DFT results

crystal	case	theory	remark	result
gaseous AlCl2(hfac)⁺	doublet, cation of: dichloro(hexafluoroacetylacetonato)aluminium	ωB97X-D3(BJ)	-	zero-point vibrational energy 1.930 eV
gaseous SiEtCl3⁻	doublet, anion of: trichloro(ethyl)silane	ωB97X-D3(BJ)	-	zero-point vibrational energy 1.908 eV
gaseous AsCl2(NHMe)⁻	doublet, anion of: dichloro(methylamino)arsine	ωB97X-D3(BJ)	-	zero-point vibrational energy 1.533 eV
gaseous SnH2(NMe2)⁺	singlet, cation of: (dimethylamido)dihydridotin	ωB97X-D3(BJ)	-	zero-point vibrational energy 2.635 eV
gaseous SeH	name: selenium monohydride	ωB97X-D3(BJ)	-	zero-point vibrational energy 0.154 eV; harmonic frequency 2482 cm^-1
gaseous Cu(NMe2)2	name: bis(dimethylamido)copper	ωB97X-D3(BJ)	-	zero-point vibrational energy 4.451 eV
gaseous MoCl(NCMe)⁻	quintet, anion of: (acetonitrile)chloromolybdenum	ωB97X-D3(BJ)	-	zero-point vibrational energy 1.236 eV; lowest harmonic frequency 38 cm^-1; largest harmonic wavenumber 3110 cm^-1
gaseous BHBr2⁻	doublet, anion of: dibromoborane	ωB97X-D3(BJ)	-	zero-point vibrational energy 0.335 eV
gaseous BiOCl⁻	doublet, anion of: chlorooxobismuth	ωB97X-D3(BJ)	-	zero-point vibrational energy 0.071 eV
gaseous MoO2(NH2)	name: amidodioxomolybdenum	ωB97X-D3(BJ)	-	zero-point vibrational energy 0.865 eV; lowest harmonic frequency 104 cm^-1; largest harmonic wavenumber 3662 cm^-1
gaseous GePhCl3⁻	doublet, anion of: trichloro(phenyl)germane	ωB97X-D3(BJ)	-	zero-point vibrational energy 2.570 eV
gaseous MgClBr	name: bromochloromagnesium	ωB97X-D3(BJ)	-	zero-point vibrational energy 0.066 eV
gaseous BCpCl2⁻	doublet, anion of: dichloro(cyclopentadienyl)borane	ωB97X-D3(BJ)	-	zero-point vibrational energy 2.383 eV
gaseous TiMeCl2⁺	singlet, cation of: dichloro(methyl)titanium	ωB97X-D3(BJ)	-	zero-point vibrational energy 1.020 eV; lowest harmonic frequency 108 cm^-1; largest harmonic wavenumber 3168 cm^-1
gaseous Sc(NH2)3	name: triamidoscandium	ωB97X-D3(BJ)	-	zero-point vibrational energy 1.982 eV
gaseous WH5⁻	triplet, anion of: tungsten pentahydride	ωB97X-D3(BJ)	-	zero-point vibrational energy 0.734 eV; largest harmonic wavenumber 1923 cm^-1
gaseous AlMe(OMe)2⁻	doublet, anion of: dimethoxo(methyl)aluminium	ωB97X-D3(BJ)	the ion is at best metastable	zero-point vibrational energy 3.202 eV
gaseous GeH2MeCl⁺	doublet, cation of: chloro(methyl)germane	ωB97X-D3(BJ)	-	zero-point vibrational energy 1.396 eV; lowest harmonic frequency 118 cm^-1; largest harmonic wavenumber 3260 cm^-1
gaseous Ru(PF3)4	name: tetrakis(trifluorophosphine)ruthenium	ωB97X-D3(BJ)	-	zero-point vibrational energy 1.201 eV
gaseous MgI2⁺	doublet, cation of: magnesium diiodide	ωB97X-D3(BJ)	-	zero-point vibrational energy 0.047 eV
gaseous WOI	name: iodooxotungsten	ωB97X-D3(BJ)	-	zero-point vibrational energy 0.086 eV
gaseous Ti(allyl)Cl3⁺	doublet, rearranged, cation of: (allyl)trichlorotitanium	ωB97X-D3(BJ)	-	zero-point vibrational energy 2.097 eV
gaseous GeH2(NH2)	name: amidodihydridogermanium	ωB97X-D3(BJ)	-	zero-point vibrational energy 1.090 eV; lowest harmonic frequency 276 cm^-1; largest harmonic wavenumber 3674 cm^-1
gaseous Mo(OMe)	name: methoxomolybdenum	ωB97X-D3(BJ)	-	zero-point vibrational energy 1.111 eV; lowest harmonic frequency 66 cm^-1; largest harmonic wavenumber 3085 cm^-1